PdGaAl (I4mm), Sn substituting for Ga, 1 in 9 by HISS → electronic density of states near the Fermi level (within about 0.4 eV) 0.180 states/eV per atom
Pt$_4$Y$_3$Ge$_4$ (C2/m), neutral v$_{\mathrm{Ge}}$ center (3-fold site), supercell of 33 atoms by vdW-DF2 → electronic density of states near the Fermi level (within about 0.4 eV) 0.428 states/eV per atom
Co2Pd2Ni (R3m) by HSE06 hybrid DFT (remark: doubtful: the run may have ended in a false, metastable or unconverged electronic or spin state) → electronic density of states near the Fermi level (within about 0.2 eV) 0.503 states/eV per atom, spin polarisation near the Fermi level -49.58 %, maximum atom-resolved spin moment 2.189 μ_B
WRh3 (I4/mmm), (100) surface, 9.5 Å film by r2SCAN meta-GGA → average nearest-neighbour interatomic distance 2.596 Å, film thickness measured between the outermost atomic centers 7.735 Å, closest atom–atom distance 2.549 Å
InZnCaBa (F$\bar{4}$3m), Hf$_{\mathrm{Ca}}$ center, substitution level 1/8 by r2SCAN meta-GGA (remark: doubtful) → electronic density of states near the Fermi level (within about 0.4 eV) 0.639 states/eV per atom
Al$_6$Ge$_5$ (R$\bar{3}$c), Ru$_{\mathrm{Al}}$ center, substitution level 1/24 by r2SCAN meta-GGA → lattice constant a 11.44 Å, unit cell dimension c 11.56 Å, mean dopant–neighbour distance over the 5 closest atoms 2.571 Å, change in cell volume per atom -1.162 %
Al$_8$As$_7$Sb (Cm), Ge$_{\mathrm{Al}}$ center (site 5 of 8), substitution level 1/16 by HSE06 hybrid DFT → computed largest eigenvalue gap in the neighborhood of the Fermi level 1.033 eV, computed highest occupied to lowest unoccupied eigenvalue gap 0.000 eV
GaCoCuO$_4$ (Imma), Rh$_{\mathrm{Co}}$ center, substitution level 1/4 by rMS-RPBEl (remark: not the ground state; doubtful: it includes the strain energy of another functional's geometry) → substitutional energy 1.60 eV
Mn$_8$N (Fm$\bar{3}$m), (111) surface, d$_{slab}$ = 16.5 Å by PBEsol+DMFT → maximum dynamically screened moment of a d shell in the paramagnetic state 2.912 μ_B, largest instantaneous d-shell moment m$_{inst}$ 3.288 μ_B
Li$_9$NS$_3$ (Pm$\bar{3}$m), neutral N$_{\mathrm{S}}$ center, supercell of 52 atoms by GGA-PBEsol → computed largest eigenvalue gap in the neighborhood of the Fermi level 2.251 eV, computed highest occupied to lowest unoccupied eigenvalue gap 0.000 eV
IrWNbO$_9$ (P3) by r2SCAN meta-GGA → electronic density of states near the Fermi level (within about 0.4 eV) 0.326 states/eV per atom
AlGa$_2$B$_2$As$_5$ (Cm), Te$_{\mathrm{B}}$ center (site 1 of 2), substitution level 1/12 by DFT-LDA (remark: doubtful: it includes the strain energy of another functional's geometry) → substitutional energy 2.02 eV